First-principles data

| Formula | Symmetry | Case | Functional | Ionisation energy [eV] |
|---|---|---|---|---|
| GaAlN2 | P3m1 | (11-20) surface, 4.7 Å film | PBEsol | 5.5 |